DFT results

When ErKTe2 [R-3m] is calculated with HISS, the magnetic moment per atom is 0.75 μB/atom.

We ran DFT-LDA on Mg3Te2Se [Immm] and found that its mean atomic volume is 24.0 Å³/atom.